compound  symmetry  case  method  remark  total magnetic moment per atom [μ_B/atom]
FePd3Pt5  Imm2, No. 44  (001)-layered antiferromagnetic order  DFT-PBEsol  -  0.00
Pu4YCo3  I4/mcm  -  DFT-PBEsol  doubtful  2.48
SrCu2SbF8  P-1, No. 2  -  DFT-HSE06  -  0.08
Co2NiGe3  P4/mmm, No. 123  -  DFT-PBEsol  -  0.21